* (101)-oriented alpha-cristobalite SiO2 with a silanol number of 4.9 OH/nm2 (all single silanols), reaction O-Si(SiCl3)Cl2* + NH3 → O-SiCl2(NH2)* + SiHCl3 (co-reactant's ligand exchange; following O-H* + Si2Cl6 → O-Si(SiCl3)Cl2* + HCl; the grafted Si is bonded to one O of the surface; SiCl3 = trichlorosilyl), cell area 1.63 nm²: HSE06-D3(BJ)//r2SCAN+rVV10 theoretical thin-slab band gap including surface states before the reaction 6.80 eV, slab HOMO energy vs. vacuum before reaction -8.32 eV, vacuum-aligned lowest empty level of the slab before the surface reaction -1.52 eV, theoretical transition-state bandgap of the thin slab with surface states included 4.57 eV, theoretical thin-slab Eg including surface states after reaction and desorption of any gaseous byproduct 6.25 eV, slab HOMO energy vs. vacuum after reaction (any gas-phase product removed) -7.74 eV